Calculated properties

Q: What does HISS + one-dimensional multiphonon theory with HSE06 coupling give for a zinc monovacancy (V(Zn)) in monoclinic InGaZnO4 [P2/m] (with its cations ordered, net spin 1 μB at charge -1 and 0 μB at charge -2) (remark: one charge is never the lowest (negative U); such values missed their lab check badly, and real capture can be far faster)?
A: The direct nonradiative multiphonon electron capture cross section at T = 300 K, initial charge state -1 is 4.6e-19 cm².